DFT results

Within GAM, InPbRu [Imma] (remark: doubtful: the cell and its end members may not have kept one structure) is found to have an energy of mixing ΔE_mix (reference states: RuIn2 and RuPb2, both in space group P4/mmm) of 26.45 meV atom⁻¹.